DFT results

According to r2SCAN, Sc2Ni2In (space group Cmmm) has an atomic volume of 17.4 A^3/atom.